formula & space group & case & functional & result \\
\hline
AgAu4Sb3Sr2 & No. 115 & same cell size and shape as Ba2AgAu4Sb3 & PET-MAD-S 1.6 (machine-learned potential) & lowest optical phonon at the zone centre (negative if imaginary) -26.82 cm⁻¹ \\
BiI2O2Y & No. 99 & (001)-plane biaxial strain: +1% & GW (G0W0 from r2SCAN) & theoretical smallest direct gap 3.544 eV \\